First-principles data

transition-state theory on PBEsol with r2SCAN+rVV10's prefactor gives an isolated Au adatom on Cu(110) under 3% biaxial compressive strain (remark: not checked against measurements) a surface-diffusion hop rate per path, lowest-barrier direction, 25 °C of 120000 s⁻¹, a surface-diffusion hop rate per path, lowest-barrier direction, 100 °C of 3.2e+06 s⁻¹, a surface-diffusion hop rate per path, lowest-barrier direction, 250 °C of 1.4e+08 s⁻¹ and a surface-diffusion hop rate per path, lowest-barrier direction, 400 °C of 1.1e+09 s⁻¹.